formula  space group  system  functional  remark  result
F$_4$Fr$_5$H  I4/m, no. 87  -  PET-MAD-S 1.6 (machine-learned potential)  -  volume per atom 30.2 Å³ per atom
NiPtSb$_4$  P2/m, no. 10  -  HSE06  -  DOS near E$_F$ (about ±0.4 eV) 0.278 states/eV per atom
Al$_4$SSeSi$_2$  I-4, no. 82  -  HSE06  -  isotropic shear modulus μ (Hill approximation) 37.02 GPa; polycrystalline Young's modulus (Hill) 94.11 GPa; alloy formation enthalpy from the I-42d parent compounds Al$_2$SiS and Al$_2$SiSe 3.292 meV atom⁻¹; Poisson's ratio (Voigt–Reuss–Hill average) 0.271; polycrystalline longitudinal sound velocity 6.807 km/s; S-wave velocity of the polycrystalline material 3.815 km/s
Mn3Cr8Si5  Pm-3m  -  MACE-MPA-0 (machine-learned potential)  -  volume per atom 11.3 Å³ per atom
Fe2Pt2PdNi2  C2/m  (100) surface, 8.1 Å film  r2SCAN  -  E$_{vac}$ − E$_F$ 4.53 eV
AlCu$_2$Y$_3$  P4/mmm, no. 123  neutral copper-on-aluminum antisite, 24-atom cell  r2SCAN  -  DOS near E$_F$ (about ±0.4 eV) 0.656 states/eV per atom
I$_3$Y  -  neutral vacant yttrium site in a sheet, 32-atom cell  HISS  doubtful  total magnetic moment per cell 1 μ_B
ScV$_2$(101) surface  I4/mmm, no. 139  9.0 Å film  r2SCAN  -  mean nearest-neighbour distance 2.525 Å; slab thickness d between the centres of the outermost atoms 7.242 Å; minimum interatomic distance 2.324 Å